Calculated properties

aqueous-phase [Ga(C2H8N2)(OH)(H2O)3]2+, octahedral, singlet, ligand bound by 2 amine N; ligand, in any protonation state: ethylenediamine; B3LYP-D4/C-PCM with no outer waters; length of the O–H bond to the most positive H atom: 0.973 Å; vibrational zero-point energy: 536.4 kJ/mol; gallium coordination number (CN): 6